DFT results

According to PBEsol, monoclinic YScSi$_2$O$_7$ (C2) has an electron effective mass of 1.84 m₀.
According to mBJ, monoclinic ZnSnS$_2$ (Pm) has an electron effective mass of 0.38 m₀.
According to PBE, an ultrathin sheet of BiSb$_3$Se$_3$Te$_3$ has an electron effective mass of 0.10 m₀.
According to PBE, tetragonal InSc$_2$AlN$_4$ (P$\bar{4}$m2) (uniaxial [100] strain of -2.25%, laterally clamped) has an electron effective mass of 0.32 m₀.
At the PBE+D3(BJ) level, monoclinic In3TeSeS (Cm) ((100)-plane biaxial strain: -1%) shows an electron effective mass of 0.10 m₀.
At the r2SCAN level, Hf2SnSiO8 (I-4m2) shows an electron effective mass of 0.58 m₀.
At the mBJ level, SrBi2Ta2O9 (I4/mmm) (at 2 GPa) shows an electron effective mass of 0.54 m₀.
At the GLLB-SC level, RbI (Fm-3m) (on the lattice of KI) shows an electron effective mass of 0.35 m₀. Experimentally, unstrained RbI (Fm-3m) has an electron mass of 0.72 m_e (polaron mass, cyclotron resonance).
At the LDA level, an ultrathin sheet of GeP (germanium monophosphide) shows an electron effective mass of 0.25 m₀.
At the GLLB-SC level, trigonal W$_3$MoS$_2$Se$_6$ (P3m1) (ε$_{biax}$ = -0.8% in the (0001) plane) shows an electron effective mass of 0.71 m₀.
According to PBE, trigonal Zr$_2$Sn$_2$S$_7$Se (P3m1) (1 GPa) has an electron effective mass of 0.60 m₀.
According to r2SCAN, tetragonal KScAg$_4$O$_4$ (I$\bar{4}$m2) (10 GPa) has an electron effective mass of 0.37 m₀.